Task: estimate the DFT-LDA result for trigonal Zn3Hg2CdTe6 (space group P3m1).
Answer: a 4.394 Å and unit-cell parameter c 21.68 Å

Task: estimate the GGA-PBE result for S substituting for P in BaCa2PAs (space group P4mm) (1 in 6).
Answer: a 5.014 Å, unit-cell parameter c 7.296 Å, average distance from the impurity site to the 5 nearest atoms 2.849 Å and atomic volume change ΔΩ/Ω_0 -0.026 %

Task: estimate the r²SCAN result for monoclinic Hg4CdTe5 (space group C2).
Answer: a 6.574 Å, lattice parameter b 32.79 Å and unit-cell parameter c 10.40 Å

Q: What does GGA-PBE give for an As dopant on a Sn site (site 1 of 2) in trigonal BiSn2Cu3 (space group P-3m1) (25% As doping)?
A: The a is 4.219 Å, the unit-cell parameter c is 15.42 Å, the average distance from the impurity site to the 6 nearest atoms is 2.716 Å and the atomic volume change ΔΩ/Ω_0 is -2.427 %.

Q: What does GGA-PBE give for monoclinic Al2Ga2InAs5 (space group Cm)?
A: The a is 13.64 Å, the lattice parameter b is 4.118 Å, the unit-cell parameter c is 10.10 Å, the ρ_calc is 4.588 g/cm3, the average nearest-neighbor distance ⟨d_NN⟩ is 2.498 Å and the β (conventional cell) is 119.4 degrees.

Q: What does GGA-PBEsol give for O substituting for N (next to 4 Ga) in Ga2AlN3 (space group P3m1) (16.7% O)?
A: The a is 3.168 Å, the unit-cell parameter c is 7.828 Å, the average distance from the impurity site to the 4 nearest atoms is 2.018 Å and the atomic volume change ΔΩ/Ω_0 is 2.202 %.

Q: What does GGA-PBE give for TaV2Nb3N6 (space group P-62m)?
A: The a is 5.018 Å, the unit-cell parameter c is 5.626 Å, the ρ_calc is 8.737 g/cm3, the average nearest-neighbor distance ⟨d_NN⟩ is 2.165 Å and the minimum atomic pair distance r_min is 2.144 Å.

Q: What does GGA-PBEsol give for monoclinic AlGaLi2O4 (space group C2/m)?
A: The a is 9.668 Å, the lattice parameter b is 2.853 Å, the unit-cell parameter c is 4.956 Å, the ρ_calc is 4.304 g/cm3, the average nearest-neighbor distance ⟨d_NN⟩ is 1.973 Å and the β (conventional cell) is 99.74 degrees.

Task: estimate the GGA-PBE result for a Sb dopant on a Ge site (site 5 of 5) in trigonal Ge5Si3 (space group P3m1) (1 of 20 replaced).
Answer: a 4.021 Å, unit-cell parameter c 13.11 Å, average distance from the impurity site to the 4 nearest atoms 2.630 Å and atomic volume change ΔΩ/Ω_0 1.954 %

Task: estimate the DFT-LDA result for W substituting for Ti in Ti2HfCN2 (space group P-3m1) (1 in 8).
Answer: a 3.072 Å, unit-cell parameter c 7.409 Å, average distance from the impurity site to the 6 nearest atoms 2.164 Å and atomic volume change ΔΩ/Ω_0 0.272 %

Q: What does GGA-PBEsol give for orthorhombic GeSiO4 (space group Cmmm) (+1% (001) epitaxial strain, {001} in tetragonal indexing)?
A: The a is 6.145 Å, the lattice parameter b is 6.202 Å and the unit-cell parameter c is 2.765 Å.

Task: estimate the GGA-PBEsol result for a Se dopant on an As site (next to 1 Ga and 3 In) in trigonal Ga2InPAs2 (space group P3m1) (25% Se doping).
Answer: a 4.032 Å, unit-cell parameter c 10.26 Å, average distance from the impurity site to the 4 nearest atoms 2.679 Å and atomic volume change ΔΩ/Ω_0 2.169 %

Task: estimate the GGA-PBEsol result for an As dopant on a N site in cubic InAl3N4 (space group P-43m) (1 of 16 replaced).
Answer: a 4.598 Å, average distance from the impurity site to the 4 nearest atoms 2.323 Å and atomic volume change ΔΩ/Ω_0 4.912 %

Task: estimate the GGA-PBE result for tetragonal Ga5P2As3 (space group I-4m2).
Answer: a 3.995 Å and unit-cell parameter c 28.23 Å

Q: What does r²SCAN give for a Pb dopant on a Ga site in tetragonal GaInCu2Te4 (space group I-4) (1 of 4 replaced)?
A: The a is 6.179 Å, the unit-cell parameter c is 12.39 Å, the average distance from the impurity site to the 4 nearest atoms is 2.987 Å and the atomic volume change ΔΩ/Ω_0 is 2.570 %.

Q: What does GGA-PBEsol give for orthorhombic NiPtMn2 (space group Cmmm)?
A: The a is 5.620 Å, the lattice parameter b is 6.658 Å, the unit-cell parameter c is 2.841 Å, the ρ_calc is 11.36 g/cm3, the average nearest-neighbor distance ⟨d_NN⟩ is 2.600 Å and the average bond length from Mn to its 12 closest atoms is 2.675 Å.